Relaxed structures from a DFT study of interstitial H near the interface of HfSiO4 on Si(001)

They can include metastable forms and reference structures, such as a clean host or a free molecule. Learned potentials proposed many of the starting structures, and made any amorphous part.

A periodic cell (H9Hf38O176Si246, charge +1), relaxed in HSE06:
469
Lattice="10.8885 10.8885 0 -10.8885 10.8885 0 -1.2979 0.0441 32.6726" pbc="T T T"
O 1.19 3.933 0.098
O 3.596 6.813 0.085
O -1.644 12.316 0.148
O 1.188 14.832 0.087
O 3.59 17.711 0.096
O 9.245 12.322 0.151
Si 4.826 5.77 0.443
Si 4.817 16.664 0.447
Si 0.245 5.223 0.481
Si -5.266 10.248 0.468
Si 5.629 10.25 0.461
Si 0.234 16.115 0.474
Si -3.467 8.66 0.646
Si 7.426 8.659 0.644
Si -2.789 13.388 0.619
Si 8.104 13.395 0.631
Si 2.557 7.924 0.736
Si -0.543 11.238 0.705
Si 10.346 11.243 0.707
Si 2.542 18.815 0.734
Si 2.271 2.884 0.767
Si 2.266 13.78 0.758
Si -1.568 4.184 1.741
Si -1.575 15.069 1.732
Si -4.445 6.875 1.802
Si 6.447 6.876 1.801
Si -4.403 12.132 1.769
Si 6.487 12.134 1.768
Si 3.844 4.15 1.908
Si -7.051 9.527 1.865
Si 3.847 9.528 1.863
Si -1.706 9.577 1.896
Si 9.184 9.58 1.896
Si 3.838 15.04 1.908
Si 1.035 1.415 2.065
Si 1.106 6.73 2.07
Si 1.035 12.306 2.056
Si 1.097 17.617 2.069
Si -3.006 5.493 3.098
Si -3.004 16.38 3.097
Si -0.332 8.179 3.23
Si -8.423 10.884 3.243
Si 2.467 10.886 3.235
Si -5.695 13.574 3.158
Si 5.191 13.576 3.155
Si -0.334 19.068 3.232
Si -0.316 2.853 3.301
Si -5.769 8.151 3.29
Si 5.125 8.152 3.291
Si -3.035 10.923 3.289
Si 7.853 10.924 3.289
Si -0.319 13.74 3.295
Si 2.509 5.431 3.391
Si 2.504 16.319 3.391
Si -4.325 14.975 4.502
Si 6.561 14.975 4.5
Si -1.698 6.822 4.568
Si -4.391 9.536 4.622
Si 1.081 9.527 4.573
Si 6.501 9.537 4.625
Si -7.081 12.275 4.581
Si -1.667 12.319 4.609
Si 3.807 12.275 4.577
Si 9.221 12.32 4.611
Si -1.698 17.709 4.57
Si 1.079 20.413 4.579
Si 1.081 4.107 4.689
Si 3.822 6.829 4.704
Si 1.077 14.994 4.686
Si 3.819 17.716 4.704
Si -0.275 10.924 5.92
Si 10.612 10.923 5.923
Si -5.669 16.317 5.946
Si 5.218 16.316 5.946
Si 2.445 2.712 5.984
Si -0.313 5.495 5.963
Si -3.025 8.172 5.967
Si 2.422 8.201 5.99
Si 7.865 8.172 5.969
Si -5.743 10.915 5.965
Si 5.145 10.916 5.963
Si 2.444 13.6 5.982
Si -3.012 13.662 5.962
Si 7.874 13.663 5.962
Si -0.312 16.382 5.965
Si 2.422 19.086 5.995
Si -1.649 4.12 7.332
Si -4.356 6.8 7.344
Si 1.052 6.841 7.321
Si -7.099 9.562 7.344
Si -1.636 9.554 7.279
Si 3.788 9.564 7.341
Si 9.252 9.554 7.282
Si -9.813 12.247 7.335
Si 1.076 12.246 7.335
Si -4.371 12.282 7.302
Si 6.516 12.284 7.302
Si -7.065 14.983 7.299
Si -1.647 15.007 7.335
Si 3.823 14.982 7.299
Si -4.356 17.689 7.345
Si 1.055 17.725 7.327
Si 2.444 5.469 8.636
Si -3.003 10.905 8.639
Si 7.883 10.907 8.64
Si 2.447 16.352 8.644
Si -0.285 2.743 8.681
Si -2.995 5.461 8.72
Si -5.732 8.178 8.689
Si -0.292 8.207 8.668
Si 5.154 8.18 8.686
Si -8.456 10.907 8.716
Si 2.433 10.908 8.717
Si -5.716 13.637 8.669
Si -0.283 13.629 8.684
Si 5.172 13.638 8.671
Si -2.994 16.35 8.72
Si -0.29 19.096 8.67
Si -1.672 1.375 10.02
Si 1.107 4.114 10.013
Si -7.109 6.814 10.04
Si 3.773 6.818 10.034
Si -1.632 6.853 10.042
Si -4.342 9.546 10.027
Si 6.541 9.55 10.026
Si -7.063 12.287 10.027
Si -1.67 12.259 10.021
Si 3.824 12.289 10.03
Si 1.109 14.995 10.021
Si -1.631 17.741 10.041
Si -4.375 4.094 10.062
Si -9.822 9.53 10.057
Si 1.065 9.529 10.054
Si -4.375 14.981 10.059
Si -3.033 2.706 11.416
Si -5.738 5.47 11.408
Si -0.248 5.49 11.362
Si -8.463 8.166 11.423
Si -2.995 8.189 11.42
Si 2.424 8.168 11.423
Si -11.205 10.901 11.372
Si -5.702 10.921 11.374
Si -0.316 10.894 11.374
Si 5.186 10.927 11.378
Si -3.036 13.589 11.412
Si -8.393 13.67 11.375
Si 2.495 13.661 11.389
Si -5.745 16.361 11.397
Si -0.249 16.376 11.362
Si -2.998 19.082 11.412
Si -9.783 12.273 12.621
Si 1.103 12.257 12.634
Si -1.639 15.006 12.649
Si -1.633 4.122 12.654
Si -7.052 9.553 12.707
Si 3.83 9.561 12.706
Si -4.388 17.722 12.746
Si -4.379 6.828 12.763
Si 1.076 6.806 12.814
Si -1.649 9.555 12.799
Si -4.399 12.239 12.831
Si 6.49 12.248 12.835
Si -7.054 15.007 12.812
Si 3.835 15.006 12.821
Si 1.074 17.693 12.812
Si -1.657 20.451 12.791
Si -0.219 2.769 13.921
Si -0.233 13.645 13.916
Si -3.007 5.411 14.047
Si -8.444 10.928 13.986
Si 2.442 10.916 14.013
Si -3.031 16.294 14.027
Si -5.716 8.237 14.129
Si 5.179 8.254 14.116
Si -0.319 19.065 14.148
Si 2.479 5.476 14.188
Si -0.305 8.175 14.166
Si -3.044 10.856 14.198
Si 7.854 10.874 14.201
Si -5.735 13.629 14.225
Si 5.16 13.636 14.238
Si 2.473 16.362 14.192
Si -1.566 1.461 15.277
Si -1.577 12.327 15.269
Si 1.071 4.049 15.412
Si -1.764 6.825 15.449
Si 1.167 9.541 15.428
Si -9.738 9.566 15.379
Si 1.051 14.932 15.399
Si -1.8 17.719 15.416
Si -7.025 6.866 15.535
Si 3.884 6.871 15.512
Si -7.218 12.262 15.486
Si 3.659 12.278 15.495
Si -4.278 14.956 15.548
Si -4.268 4.082 15.56
Si -4.361 9.474 15.669
Si 6.518 9.503 15.664
Si -0.451 5.317 16.62
Si -11.011 11.092 16.58
Si -0.132 11.081 16.582
Si -0.512 16.185 16.566
Si -5.251 5.878 16.7
Si -5.246 16.764 16.683
Si -2.507 2.992 16.778
Si -8.163 8.515 16.803
Si 2.777 8.485 16.839
Si -5.999 10.763 16.795
Si 4.888 10.801 16.812
Si -2.533 13.845 16.77
Si -3.543 7.539 16.885
Si -8.867 13.33 16.867
Si 1.994 13.338 16.87
Si -3.566 18.45 16.862
O -1.496 4.212 17.243
O -1.532 15.077 17.22
O 0.888 12.165 17.338
O -9.981 12.163 17.351
O -7.057 9.628 17.514
O 3.856 9.642 17.551
H -0.915 10.347 17.605
H -0.895 21.236 17.604
O 0.276 17.05 17.69
O 0.374 6.149 17.751
O -2.67 2.077 18.087
H -5.633 5.513 18.087
O -5.529 11.675 18.08
O 5.335 11.735 18.09
O -2.696 12.944 18.092
H -5.641 16.417 18.071
O 2.235 8.067 18.334
O -8.833 8.193 18.265
O -8.514 13.862 18.354
O 2.335 13.875 18.359
O -3.229 7.531 18.498
O -3.285 18.479 18.484
Hf 0.557 18.053 19.301
Hf 0.675 7.131 19.39
O -7.735 11.523 19.597
O 3.14 11.557 19.622
Si -6.103 11.86 19.569
Si 4.767 11.928 19.583
O -0.904 8.52 19.757
Hf 3.252 9.431 19.847
O -11.209 11.347 19.829
O -0.335 11.336 19.817
O -0.99 19.463 19.78
Hf -2.042 1.766 19.934
Hf -7.709 9.404 19.854
Hf -2.077 12.604 19.935
Hf -9.366 12.969 19.956
Hf 1.503 13.02 19.98
O -1.157 16.791 20.036
O -1.008 5.888 20.053
O -6.77 7.724 20.088
O -0.09 3.265 20.17
O 1.32 9.265 20.243
O -5.787 13.309 20.185
O 5.073 13.365 20.22
O -0.152 14.165 20.166
O 4.185 7.781 20.347
O -9.63 9.219 20.317
O -3.41 11.275 20.294
O 7.468 11.375 20.275
O -6.537 15.924 20.272
O 4.316 15.947 20.262
O 1.912 17.133 20.312
Hf -2.693 18.257 20.347
O -2.535 3.673 20.443
Hf -2.61 7.277 20.356
O -5.702 10.507 20.437
O 5.195 10.575 20.442
Si -0.194 9.839 20.459
O -2.6 14.499 20.484
Si -0.232 20.744 20.504
O 2.017 6.336 20.593
Si -1.225 15.284 20.734
Si 3.476 17.257 20.733
Si -1.14 4.392 20.752
Si 3.615 6.352 20.881
Si -6.631 14.461 20.975
Si 4.231 14.523 21.018
O -8.169 14.041 21.068
O 2.691 14.076 21.094
O -3.279 8.979 21.249
O 7.622 9.102 21.259
Si -4.291 10.32 21.404
Si 6.621 10.458 21.415
O -4.037 17.348 21.631
O -3.821 6.232 21.653
O -9.495 11.836 21.871
O 1.37 11.865 21.895
O -7.726 9.758 22.042
O -0.544 9.844 22.029
O 3.163 9.823 22.044
O -1.534 1.677 22.087
O -1.539 12.449 22.092
O -0.617 20.8 22.066
O -0.925 4.73 22.329
O -7.322 6.575 22.312
O -1.595 7.363 22.345
O -1 15.622 22.315
O -1.697 18.255 22.369
O 4.029 6.405 22.47
O -5.94 14.695 22.468
O 4.9 14.775 22.507
O -5.166 9.218 22.566
O 5.743 9.361 22.582
O -3.999 11.415 22.636
O 6.937 11.526 22.643
Si -8.224 11.179 22.703
Si 2.659 11.24 22.709
O -7.064 12.241 22.92
O 3.819 12.288 22.933
Si -2.813 12.378 23.11
Si 8.055 12.608 23.112
Si -1.235 6.047 23.232
Hf -3.56 7.99 23.173
Hf -4.837 16.362 23.242
Si -1.397 16.904 23.233
Hf -3.522 19.074 23.193
Hf -4.333 5.044 23.323
Hf -6.799 8.186 23.313
Hf 4.111 8.34 23.293
Hf -0.148 11.198 23.308
Hf -11.061 11.302 23.303
O -3.5 3.162 23.356
O -3.435 13.858 23.486
O -5.175 6.964 23.868
O 2.135 7.936 23.948
O -2.873 16.689 23.931
O -8.886 7.974 24.018
H -2.83 14.407 23.998
O -2.648 5.929 24.06
O 5.737 7.266 24.066
O -9.041 10.895 24.086
O 1.856 10.894 24.092
O 0.043 6.213 24.179
Hf -6.338 13.565 24.209
Hf 4.54 13.614 24.232
O -0.157 17.116 24.24
O -1.949 1.059 24.345
O -1.937 11.771 24.346
O -3.041 9.111 24.652
O 7.856 9.263 24.674
Si 1.378 6.795 24.845
O -0.212 9.945 24.95
Si 1.21 17.714 24.872
O -5.194 12.202 24.975
O 5.663 12.236 25.018
O -0.239 20.955 24.954
O 3.968 9.265 25.14
O -5.357 15.339 25.096
O -5.278 4.397 25.16
O 2.433 5.606 25.167
O -6.954 9.167 25.166
O 2.286 16.533 25.181
O -7.901 13.963 25.343
O 2.967 14.027 25.339
Hf -9.173 9.425 25.724
Hf 1.757 9.436 25.737
Hf -2.003 10.23 25.823
Hf 8.887 10.417 25.831
Si 2.509 4.362 26.204
O 1.045 7.657 26.167
Si 2.464 15.298 26.209
O 0.889 18.585 26.198
Si -4.971 11.975 26.538
Si 5.903 12.029 26.579
Si -6.394 9.276 26.691
Si 4.533 9.296 26.676
O 1.061 4.272 26.94
O -3.456 11.504 26.894
O 7.447 11.661 26.931
O -1.08 12.023 26.948
O -1.051 1.208 26.98
O 5.62 8.161 27.045
O -5.884 10.762 27.02
O 1.028 15.149 26.961
O -5.251 8.2 27.084
O 5.1 10.738 27.066
Hf -5.209 4.451 27.221
O -9.707 10.638 27.21
O 1.168 10.618 27.205
O -5.22 13.401 27.224
Hf -5.199 15.333 27.186
O 5.553 13.414 27.294
O -1.899 9.099 27.429
O -7.309 15.495 27.428
O 3.55 15.554 27.419
O -1.928 20.124 27.416
O -7.755 9.114 27.526
O 3.154 9.148 27.485
O -3.286 4.716 27.745
O -3.28 15.617 27.702
Si -10.679 11.67 27.843
Si 0.186 11.651 27.829
O -9.758 12.909 28.413
O 1.105 12.89 28.398
O -5.738 6.163 28.64
Si -5.118 7.666 28.635
Si 5.778 7.656 28.604
O -5.71 17.031 28.624
Hf -2.506 11.966 28.664
Hf 8.404 12.016 28.707
Hf 0.584 4.098 28.787
Hf 0.565 14.972 28.801
O -1.338 3.214 28.901
Si -2.428 8.862 28.929
O -1.357 14.084 28.855
Si -2.434 19.812 28.91
Si -2.262 4.604 28.992
O -3.536 7.672 29.019
Si -2.27 15.478 28.96
O -3.529 18.604 28.975
O -0.936 5.606 29.067
O -7.35 11.742 29.079
O 3.519 11.731 29.055
O -0.953 16.481 29.064
O -11.482 11.202 29.202
O -0.611 11.182 29.19
O -3.058 10.249 29.451
O 7.83 10.295 29.485
O -5.651 14.693 29.513
O 5.232 14.728 29.548
O 1.607 5.711 29.643
O -6.008 8.579 29.599
O 4.872 8.559 29.564
Si -8.58 12.587 29.591
Si 2.293 12.58 29.571
Hf 3.67 5.042 29.709
Hf -7.56 9.793 29.701
Hf 3.337 9.79 29.695
Hf 3.645 15.945 29.71
O 1.58 16.596 29.659
O -3.747 12.947 29.75
O 7.144 12.991 29.775
O -1.11 19.404 29.824
O -1.106 8.496 29.856
O -9.292 8.785 29.939
O 1.603 8.788 29.923
O -8.488 14.201 29.899
O 2.389 14.192 29.876
O -3.183 4.567 30.333
O -3.194 15.423 30.296
Si -4.361 3.422 30.433
Hf 0.168 7.009 30.424
Si -4.361 14.27 30.406
Hf 0.139 17.903 30.414
O -9.309 11.548 30.607
O 1.569 11.551 30.602
Hf -10.708 10.099 30.757
Hf 0.179 10.097 30.756
O 3.968 5.383 31.592
O -7.049 10.264 31.59
O 3.848 10.262 31.579
O 3.947 16.279 31.594
O -0.943 6.089 31.744
O -0.973 16.983 31.738
H -4.34 8.306 31.95
H 6.552 8.304 31.947
O -4.778 14.059 31.941
O 6.109 14.087 31.967
O 0.417 8.421 32.063
O -11.926 10.794 32.074
O -1.042 10.786 32.069
O 0.393 19.303 32.064
H -9.228 13.114 32.337
H 1.658 13.125 32.327

A periodic cell (H9Hf38O176Si246, charge -1), relaxed in HSE06:
469
Lattice="10.8885 10.8885 0 -10.8885 10.8885 0 -1.2979 0.0441 32.6726" pbc="T T T"
O 1.194 3.929 0.11
O 3.6 6.817 0.105
O 1.192 14.826 0.105
O 3.602 17.708 0.109
O -1.635 12.315 0.169
O 9.255 12.313 0.176
Si 4.83 5.77 0.438
Si 4.83 16.659 0.448
Si 0.251 5.225 0.471
Si -5.263 10.247 0.46
Si 5.629 10.245 0.458
Si 0.245 16.115 0.48
Si -3.462 8.659 0.647
Si 7.43 8.659 0.649
Si -2.777 13.388 0.641
Si 8.117 13.392 0.643
Si 2.552 7.925 0.735
Si -0.532 11.233 0.712
Si 10.355 11.229 0.717
Si 2.552 18.815 0.737
Si 2.28 2.884 0.772
Si 2.274 13.776 0.77
Si -1.558 4.185 1.744
Si -1.563 15.07 1.745
Si -4.438 6.875 1.806
Si 6.45 6.873 1.801
Si -4.399 12.128 1.773
Si 6.49 12.13 1.769
Si 3.849 4.153 1.911
Si -7.042 9.526 1.868
Si 3.847 9.526 1.864
Si -1.702 9.576 1.9
Si 9.185 9.574 1.907
Si 3.846 15.041 1.913
Si 1.044 1.411 2.066
Si 1.106 6.727 2.07
Si 1.041 12.303 2.066
Si 1.107 17.618 2.074
Si -2.999 5.492 3.1
Si -3.002 16.38 3.1
Si -0.33 8.176 3.232
Si -8.416 10.882 3.244
Si 2.472 10.883 3.241
Si -5.692 13.573 3.158
Si 5.196 13.573 3.157
Si -0.33 19.064 3.236
Si -0.308 2.85 3.302
Si 5.126 8.15 3.289
Si -5.762 8.151 3.293
Si -3.033 10.92 3.293
Si 7.854 10.922 3.293
Si -0.311 13.74 3.303
Si 2.51 5.43 3.392
Si 2.51 16.318 3.395
Si -4.324 14.975 4.501
Si 6.565 14.975 4.5
Si -1.696 6.821 4.571
Si -4.387 9.535 4.626
Si 1.082 9.526 4.574
Si 6.5 9.535 4.625
Si -7.077 12.275 4.581
Si -1.666 12.319 4.611
Si 3.811 12.275 4.58
Si 9.223 12.319 4.61
Si -1.697 17.708 4.572
Si 1.082 20.414 4.578
Si 1.085 4.105 4.691
Si 3.823 6.829 4.704
Si 1.083 14.995 4.692
Si 3.823 17.717 4.706
Si -0.274 10.922 5.92
Si 10.614 10.922 5.921
Si -5.669 16.316 5.945
Si 5.22 16.316 5.945
Si 2.448 2.711 5.985
Si -0.311 5.493 5.964
Si -3.023 8.171 5.969
Si 2.422 8.2 5.991
Si 7.865 8.171 5.968
Si -5.741 10.915 5.965
Si 5.146 10.915 5.964
Si 2.447 13.6 5.984
Si -3.012 13.662 5.962
Si 7.876 13.663 5.961
Si -0.312 16.382 5.965
Si 2.423 19.088 5.993
Si -1.649 4.12 7.332
Si -4.357 6.801 7.344
Si 1.052 6.841 7.322
Si -7.1 9.564 7.341
Si -1.636 9.555 7.28
Si 3.787 9.565 7.341
Si 9.253 9.554 7.28
Si -9.812 12.246 7.333
Si 1.076 12.246 7.333
Si -4.372 12.284 7.302
Si 6.516 12.284 7.301
Si -7.064 14.983 7.299
Si -1.649 15.008 7.333
Si 3.824 14.984 7.299
Si -4.357 17.689 7.343
Si 1.052 17.729 7.323
Si 2.443 5.468 8.635
Si -3.005 10.907 8.637
Si 7.884 10.907 8.636
Si 2.443 16.357 8.636
Si -0.285 2.741 8.678
Si -2.997 5.461 8.718
Si -5.736 8.18 8.684
Si -0.293 8.207 8.668
Si 5.153 8.18 8.683
Si -8.457 10.908 8.715
Si 2.431 10.909 8.716
Si -5.717 13.638 8.669
Si -0.285 13.63 8.68
Si 5.171 13.639 8.67
Si -2.997 16.349 8.719
Si -0.292 19.096 8.669
Si -1.673 1.374 10.016
Si 1.105 4.112 10.008
Si -7.117 6.82 10.032
Si 3.772 6.819 10.031
Si -1.637 6.855 10.04
Si -4.349 9.55 10.021
Si 6.541 9.55 10.02
Si -7.067 12.29 10.027
Si -1.673 12.263 10.017
Si 3.82 12.292 10.027
Si 1.106 15.002 10.01
Si -1.635 17.741 10.04
Si -4.378 4.096 10.06
Si -9.824 9.531 10.054
Si 1.063 9.531 10.053
Si -4.377 14.983 10.059
Si -3.038 2.703 11.409
Si -5.75 5.476 11.397
Si -0.253 5.487 11.354
Si -8.466 8.168 11.423
Si -3.006 8.194 11.412
Si 2.423 8.169 11.42
Si -11.206 10.901 11.369
Si -5.707 10.925 11.372
Si -0.319 10.9 11.369
Si 5.183 10.926 11.369
Si -3.038 13.59 11.41
Si -8.397 13.672 11.376
Si 2.49 13.673 11.379
Si -5.748 16.363 11.395
Si -0.253 16.374 11.358
Si -3.003 19.081 11.41
Si -1.642 4.122 12.646
Si -9.789 12.276 12.621
Si 1.099 12.274 12.622
Si -1.64 15.005 12.649
Si -7.058 9.56 12.705
Si 3.832 9.561 12.701
Si -4.394 17.722 12.746
Si -4.399 6.837 12.752
Si 1.07 6.802 12.801
Si -1.662 9.564 12.784
Si -4.405 12.245 12.829
Si 6.485 12.246 12.827
Si -7.059 15.013 12.811
Si 3.829 15.015 12.814
Si 1.071 17.69 12.807
Si -1.658 20.45 12.783
Si -0.233 2.769 13.918
Si -0.238 13.646 13.923
Si -3.035 5.409 14.024
Si -8.446 10.937 13.988
Si 2.448 10.939 13.986
Si -3.034 16.294 14.023
Si -5.723 8.249 14.131
Si -0.322 8.173 14.132
Si 5.17 8.247 14.12
Si -0.322 19.061 14.14
Si 2.47 5.479 14.186
Si -3.049 10.865 14.195
Si 7.844 10.865 14.188
Si -5.736 13.639 14.224
Si 5.154 13.639 14.224
Si 2.468 16.364 14.194
Si -1.587 1.455 15.265
Si -1.591 12.337 15.279
Si 1.053 4.055 15.404
Si -1.803 6.835 15.405
Si -9.74 9.561 15.367
Si 1.15 9.557 15.353
Si 1.058 14.925 15.404
Si -1.799 17.714 15.409
Si -7.036 6.879 15.534
Si 3.859 6.878 15.523
Si -7.222 12.282 15.485
Si 3.672 12.282 15.487
Si -4.279 4.08 15.552
Si -4.277 14.965 15.551
Si -4.37 9.496 15.671
Si 6.525 9.49 15.659
Si -0.499 5.328 16.571
Si -11.029 11.08 16.554
Si -0.139 11.064 16.553
Si -0.498 16.193 16.563
Si -5.26 5.883 16.687
Si -5.26 16.768 16.68
Si -2.524 2.977 16.781
Si -8.159 8.539 16.81
Si 2.735 8.538 16.79
Si -6.002 10.797 16.809
Si 4.901 10.793 16.796
Si -2.536 13.856 16.798
Si -3.558 7.551 16.876
Si -8.89 13.333 16.862
Si 2.002 13.321 16.874
Si -3.559 18.435 16.869
O -1.522 4.213 17.211
O -1.524 15.091 17.214
O 0.904 12.132 17.277
O -9.997 12.155 17.295
O 3.845 9.65 17.468
O -7.051 9.651 17.49
H -0.896 10.311 17.581
H -0.907 21.229 17.585
O 0.289 6.222 17.663
O 0.305 17.081 17.653
O -2.669 2.068 18.093
H -5.641 5.514 18.072
O -5.556 11.709 18.1
O 5.379 11.69 18.085
O -2.713 12.96 18.108
H -5.644 16.402 18.065
O 2.065 8.225 18.242
O -8.829 8.225 18.262
O -8.551 13.854 18.349
O 2.332 13.843 18.358
O -3.242 7.547 18.481
O -3.251 18.435 18.477
Hf 0.573 7.225 19.3
Hf 0.579 18.06 19.295
O -7.756 11.542 19.61
O 3.172 11.537 19.567
Si -6.123 11.895 19.598
Si 4.793 11.896 19.577
O -0.984 8.594 19.801
O -11.198 11.348 19.828
O -0.369 11.379 19.794
O -0.978 19.465 19.761
Hf -7.696 9.428 19.917
Hf 3.181 9.441 19.881
Hf -2.045 1.746 19.955
O -1.074 5.906 20.002
O 4.153 7.752 20.004
Hf -2.098 12.622 19.989
Hf -9.376 12.998 19.992
Hf 1.506 12.997 20.032
O -1.075 16.797 20.003
O -0.124 3.271 20.143
O -6.745 7.739 20.053
O -5.831 13.346 20.219
O 5.094 13.35 20.189
O -0.128 14.162 20.169
O -6.582 15.952 20.207
O 4.354 15.951 20.245
O 1.94 6.31 20.308
O -9.626 9.214 20.335
O 1.25 9.255 20.281
O -3.456 11.291 20.288
O 7.515 11.304 20.306
O 1.953 17.143 20.286
O -2.558 3.657 20.445
Hf -2.636 7.316 20.361
O -2.582 14.576 20.415
Hf -2.651 18.196 20.354
Si -0.242 9.907 20.532
O -5.734 10.526 20.454
O 5.211 10.565 20.468
Si -0.23 20.74 20.499
Si -1.171 4.412 20.715
Si 3.519 6.41 20.684
Si -1.186 15.294 20.715
Si 3.517 17.268 20.71
Si -6.666 14.539 20.988
Si 4.26 14.518 20.988
O -8.203 14.085 21.08
O 2.724 14.083 21.088
O -3.315 8.996 21.264
O 7.588 9.008 21.257
Si -4.308 10.353 21.422
Si 6.622 10.388 21.437
O -3.824 6.239 21.663
O -3.862 17.157 21.651
O 1.44 11.77 21.756
O -9.494 11.851 21.896
O 3.186 9.73 22.015
O -1.539 1.662 22.104
O -7.731 9.772 22.064
O -0.62 10.043 22.061
O -1.731 12.591 22.104
O -0.618 20.803 22.058
O -0.925 4.754 22.285
O -7.282 6.601 22.287
O 3.66 6.628 22.258
O -1.594 7.38 22.349
O -0.96 15.647 22.282
O -1.619 18.264 22.346
O -6.017 14.821 22.471
O 4.924 14.753 22.484
O -5.182 9.208 22.585
O 5.741 9.272 22.612
O -4.083 11.427 22.649
Si -8.215 11.2 22.727
Si 2.637 11.15 22.672
O 6.93 11.473 22.654
O 3.806 12.202 22.933
O -7.049 12.256 22.927
Si -2.996 12.531 23.141
Si 8.041 12.566 23.12
Si -1.225 6.053 23.216
Hf -3.549 8 23.189
Si -1.251 16.933 23.216
Hf -3.553 18.917 23.179
Hf -4.317 5.027 23.327
Hf -6.757 8.176 23.349
Hf 4.113 8.221 23.325
Hf -11.063 11.286 23.311
Hf -4.387 15.982 23.318
O -3.499 3.128 23.358
Hf -0.213 11.463 23.426
O -3.786 13.923 23.429
H 0.429 13.18 23.812
O -5.158 6.951 23.897
O 5.729 6.985 23.893
O -8.807 7.984 24.048
O 2.086 7.974 24.015
O 1.838 10.81 24.04
O -2.664 16.776 24.035
O -2.633 5.91 24.051
O -9.038 10.908 24.106
O 0.046 6.182 24.178
Hf -6.194 13.551 24.169
Hf 4.514 13.563 24.173
O 0.013 17.105 24.18
O 8.921 11.884 24.348
O -2.121 11.861 24.37
O -3.051 9.091 24.686
O 7.856 9.129 24.664
Si 1.344 6.815 24.882
Si 1.317 17.704 24.893
O -0.255 10.111 25.039
O 5.676 12.25 25.009
O -0.232 20.916 24.952
O -5.237 12.111 25.064
O -5.26 4.379 25.154
O 2.439 5.665 25.223
O -6.925 9.212 25.198
O 3.945 9.203 25.188
O -5.254 15.322 25.182
O 2.403 16.543 25.229
O -7.775 14.025 25.294
O 3.032 14.009 25.377
Hf -9.155 9.431 25.726
Hf 1.684 9.464 25.69
Hf -2.076 10.323 25.808
Hf 8.862 10.316 25.794
Si 2.568 4.37 26.183
O 0.947 7.692 26.181
Si 2.514 15.276 26.229
O 0.942 18.572 26.206
Si -5.002 11.966 26.628
Si 5.905 12.004 26.563
Si -6.38 9.264 26.726
Si 4.502 9.289 26.707
O 1.109 4.219 26.907
O 7.43 11.547 26.907
O -1.07 1.167 26.964
O 5.022 10.769 27.049
O -3.469 11.552 26.978
O -1.083 12.057 26.994
O 1.075 15.164 26.981
O -5.264 8.152 27.095
O 5.646 8.207 27.09
Hf -5.181 4.428 27.188
O -9.699 10.632 27.218
O -5.844 10.714 27.157
O 1.229 10.65 27.227
Hf -5.171 15.318 27.207
O -5.273 13.389 27.302
O 5.665 13.393 27.318
O -1.94 9.185 27.437
O -7.29 15.498 27.449
O -1.905 20.067 27.415
O 3.592 15.516 27.457
O -7.751 9.096 27.55
O 3.167 9.107 27.577
O -3.267 4.736 27.727
Si -10.695 11.655 27.831
Si 0.205 11.656 27.825
O -3.257 15.599 27.756
O -9.779 12.892 28.415
O 1.116 12.896 28.428
Si -5.104 7.644 28.649
Si 5.79 7.661 28.632
O -5.705 17.039 28.639
Hf 0.599 4.093 28.745
O -5.701 6.133 28.671
Hf -2.476 11.974 28.709
Hf 8.391 11.977 28.668
Hf 0.593 14.97 28.812
O -1.325 3.214 28.855
Si -2.427 8.895 28.934
O -1.325 14.09 28.921
Si -2.42 19.779 28.907
Si -2.245 4.601 28.968
O -3.525 7.691 29.03
Si -2.247 15.477 29.007
O -3.512 18.573 29
O -0.922 5.606 29.052
O -7.379 11.731 29.099
O 3.528 11.722 29.096
O -0.929 16.488 29.09
O -11.495 11.185 29.194
O -0.579 11.168 29.196
O -3.035 10.265 29.527
O 7.834 10.263 29.468
O 1.612 5.711 29.624
O -6.005 8.551 29.614
O 4.905 8.553 29.625
Si -8.607 12.583 29.6
Si 2.298 12.57 29.598
O -5.64 14.703 29.57
O 5.25 14.686 29.575
Hf 3.677 5.042 29.692
Hf -7.551 9.774 29.683
Hf 3.342 9.762 29.675
Hf 3.684 15.916 29.712
O 1.61 16.594 29.677
O -1.093 8.493 29.839
O -3.72 12.965 29.797
O 7.189 12.96 29.801
O -1.097 19.391 29.834
O -9.289 8.787 29.943
O 1.603 8.767 29.948
O -8.5 14.198 29.887
O 2.404 14.184 29.907
O -3.158 4.549 30.317
O -3.17 15.438 30.349
Si -4.327 3.398 30.435
Hf 0.172 7.005 30.398
Si -4.342 14.286 30.442
Hf 0.163 17.894 30.412
O -9.344 11.569 30.635
O 1.568 11.552 30.636
Hf -10.713 10.097 30.752
Hf 0.189 10.091 30.757
O 3.958 5.387 31.591
O -7.051 10.26 31.589
O 3.847 10.253 31.588
O 3.969 16.27 31.607
O -0.936 6.082 31.736
O -0.951 16.987 31.753
H -4.33 8.301 31.954
H 6.567 8.302 31.957
O -4.768 14.074 31.979
O 6.145 14.085 31.976
O 0.404 8.41 32.072
O -11.932 10.771 32.084
O -1.03 10.781 32.083
O 0.409 19.305 32.071
H -9.211 13.116 32.347
H 1.666 13.118 32.343
